Simulation summary

amorphous SiO<sub>2</sub> functionalized with Si-CH<sub>3</sub> at 4.1 groups per nm², etch step (*O)3Si(CH3) + HF(g) + HF(g) → (*O)2SiF(CH3) + *OH + HF(g) (HF breaking the Si-O back bond, with a second HF as the proton's relay), Si site with initial Si-O bond lengths of 1.61, 1.64 and 1.66 Å and Si-C of 1.84 Å, cleavage of the 1.66 Å bond, 1.45 nm² surface cell
functional: HSE06-D3(BJ)//r2SCAN+rVV10 with a ωB97M-V cluster correction
remark: r2SCAN+rVV10 missed its lab check on barriers; may include the release of crowding strain; one patch of a glass that a learned potential made; one site of one small amorphous model
activation energy from the adsorbed state: 1.14 eV
TS energy relative to isolated reactants: 0.30 eV
E<sub>a</sub>,rev (from adsorbed products): 2.22 eV

otherwise clean Si(001)-(2×1) surface, reaction AsH2* → AsH* + H* (decomposition of an adsorbed fragment; the group's H moves to a surface Si atom that is bonded to its site, and its As atom bonds to a surface Si atom that is bonded to its site) at neighbouring atoms of two dimers in one row (Si-AsH2 and Si-H), 2.36 nm² surface cell
functional: HSE06-D3(BJ)//r2SCAN+rVV10
remark: r2SCAN+rVV10 missed its lab check on barriers; a state with two lone dangling bonds may have a lower, spin-polarized form; the reference surface isn't in its lowest form
barrier height: 0.50 eV
E<sub>a</sub>,rev: 0.94 eV

2×1-reconstructed Si<sub>0.5</sub>Ge<sub>0.5</sub>(100) surface, one F per dimer atom, etch step (*Ge)2GeF2 + H(g) → (*Ge)GeHF2 + *Ge• (H• breaking the Ge-Ge back bond; once the site has reacted with 1 F2), 1.22 nm² surface cell
functional: r2SCAN+rVV10
remark: this method missed its lab check on barriers; no saddle was found; one random arrangement of the alloy; semilocal DFT tends to lower or remove radicals' barriers
activation energy from the initial state: 0.00 eV

amorphous Si3N4 with 4.3 NH2 and 4.3 NH per nm², reaction MoCl5 → MoCl5* (in which the surface's Si-N bond parts), 1.16 nm² cell
functional: rev-vdW-DF2//r2SCAN+rVV10
remark: r2SCAN+rVV10 missed its lab check on barriers; includes a surface proton's move; its edge-sharing tetrahedra may be unusually reactive; one patch of a glass that a learned potential made; the slab has a lower form
activation barrier from the adsorbed state: 1.37 eV

fluorinated monoclinic HfO<sub>2</sub>(-111) surface at a F coverage of 18.3 nm⁻², ligand transfer F* + SiCl3(CH3) → Cl* + SiFCl2(CH3), which hands Cl to a top Hf atom (originally bonded to 5 F and 3 O), 1.31 nm² surface cell
functional: HSE06-D3(BJ)//r2SCAN+rVV10
remark: r2SCAN+rVV10 missed its lab check on barriers; the starting site has a lower form; the surface is metastable, as it has a lower form
activation energy from the adsorbed state: 1.11 eV
transition state energy with respect to the separated reactants: 0.50 eV
reverse activation barrier relative to the adsorbed products: 0.85 eV

bare Mo(110), reaction HfCp(OMe)3 → Hf(OMe)3* + C5H5* (HfCp(OMe)3 = (cyclopentadienyl)trimethoxohafnium), 1.12 nm² cell
functional: RPBE//r2SCAN+rVV10
remark: r2SCAN+rVV10 missed its lab check on barriers; from a constrained structure, not a true saddle
activation barrier from the adsorbed state: 1.22 eV
E<sub>TS</sub> relative to the separated reactants: 0.82 eV